DFT results

crystal & case & functional & remark & E$_{bind}$ (> 0 if bound) relative to interstitial H 6.3 Å into amorphous In$_{3}$GaZn$_{2}$O$_{8}$, E$_{F}$ at VBM (a-In$_{3}$GaZn$_{2}$O$_{8}$) [eV] & E$_{b}$(H) referenced to H interstitial 6.3 Å inside a-In$_{3}$GaZn$_{2}$O$_{8}$, bound > 0, E$_{F}$ = midgap of a-In$_{3}$GaZn$_{2}$O$_{8}$ [eV] & E$_{b}$ (positive if bound) vs. interstitial H 6.3 Å into amorphous In$_{3}$GaZn$_{2}$O$_{8}$, E$_{F}$ at the conduction band minimum of amorphous In$_{3}$GaZn$_{2}$O$_{8}$ [eV] \\
\hline
W_In with added H near the a-HfO$_{2}$/a-In$_{3}$GaZn$_{2}$O$_{8}$ interface & in the amorphous In$_{3}$GaZn$_{2}$O$_{8}$, 3.0 Å away from interface 1 & HSE & one site in one model; the passivant doesn't stay bonded at the defect; not checked against measurements & -0.30 & -0.30 & -0.57 \\